gaseous TeCl(NEtMe), name: chloro(ethylmethylamido)tellurium by r2SCAN-D4//ωB97X-D3(BJ) (remark: not checked against measurements) => vertical ionization energy 7.98 eV, E(neutral) − E(anion) with both at the neutral equilibrium geometry 0.28 eV, adiabatic electron affinity (EA_a) 1.63 eV, anion VDE 2.70 eV
SiO₂(101) surface (α-cristobalite) bearing 4.9 OH/nm² as single silanols, reaction O-Sn(NMe2)3* + OH → O-Sn(NMe2)2(NMeCH2)* + H2O (hydrogen abstraction by a radical; following O-H* + Sn(NMe2)4 → O-Sn(NMe2)3* + HNMe2; the grafted Sn is bonded to one O of the surface), 1.63 nm² cell by ωB97M-V//r2SCAN+rVV10 (remark: not checked against measurements; depends on whether the radical takes a hydrogen bond) => transition-state energy relative to the separated reactants -1.18 eV, backward barrier from the adsorbed products 0.53 eV
m-hafnia, interstitial H atom next to a Ta-for-Hf substitution (Hᵢ–Ta_Hf), charge 0, C1 symmetry, local vibrational mode: the highest of 3, mainly a stretch of Ta-H by r²SCAN => proportion of the vibrational mode's kinetic energy localised on the hydrogen of the defect 0.99
wurtzite ZnO containing 25 at.% calcium relative to total cations, stress-free, one quasi-random Zn36Ca12O48 cell, lowest unconstrained path found for polarization reversal in 48 formula units by HSE06 on r2SCAN+rVV10 geometries => computed band-gap energy (at the transition state) 3.17 eV
wurtzite GaN [P63mc], Se on N's site, charge +1, no free-carrier scattering, 1e20 defects/cm³ by r2SCAN + T-matrix and Boltzmann transport (remark: this method missed its lab check on dopants that give free carriers) => average phonon-defect scattering rate at 1 THz due to the mass difference only 0.040 ns⁻¹, average phonon-defect scattering rate at 1.5 THz due to the mass difference only 0.22 ns⁻¹, average phonon-defect scattering rate at 2 THz due to the mass difference only 0.76 ns⁻¹, average phonon-defect scattering rate at 3 THz due to the mass difference only 5.6 ns⁻¹, average phonon-defect scattering rate at 4 THz due to the mass difference only 29 ns⁻¹, average phonon-defect scattering rate at 6 THz due to the mass difference only 13 ns⁻¹
Si surface vacancy on C40 TaSi₂(101̄0) (Si-terminated), top atoms shifted to the lowest form found in the cut's own cell by PBEsol + transition-state theory with r2SCAN vibrations (remark: the same calculation in r2SCAN missed its lab check on pure metals' adatoms; a lower form of the defect may exist; this form of the face wouldn't be stable in equilibrium) => log10 of the defect diffusivity along [010] in cm²/s at 300 °C -11.4
hydrogen-free a-SiOC containing 9 at.% carbon (Si₄₂C₁₀O₆₄ cell), reaction Si-O + HF → Si-F + H-O of one molecule with one Si-O bond, at one 1.6 Å bond picked as typical, with the attacked Si bonded to 3 O and 1 C, and the leaving O to 2 Si at an angle of 131° to the bond, in the product by r2SCAN+rVV10 (remark: the glass is a bond-switching model; the attacked bond doesn't fully break) => attacked-Si Bader charge 3.16 e, q_Bader(leaving O) -1.51 e, QTAIM charge of the molecule's F atom -0.87 e, Bader charge on the transferred H atom 0.68 e
amorphous Si3N4 with 4.3 NH2 and 4.3 NH per nm², reaction N-H* + Ru(tmm)(CO)3 → N-Ru(CO)3(tmm·H)* (Ru(tmm)(CO)3 = tricarbonyl(trimethylenemethane)ruthenium) at a full inhibitor layer of dichlorodimethylsilane (bound by SiMe2Cl2 + H* → SiC2H6Cl* + HCl; 2.6 per nm²), less one molecule per cell,, 1.16 nm² cell by ωB97M-V//r2SCAN+rVV10 (remark: not checked against measurements; from a constrained structure, not a true saddle; its edge-sharing tetrahedra may be unusually reactive; one patch of a glass that a learned potential made; the slab has a lower form; the true top may be higher) => transition-state energy relative to the separated reactants 0.76 eV, activation energy Ea referenced to the adsorbed state 1.41 eV, shift of the transition-state energy by the inhibitor, inhibited less uninhibited surface, each at its best site 0.21 eV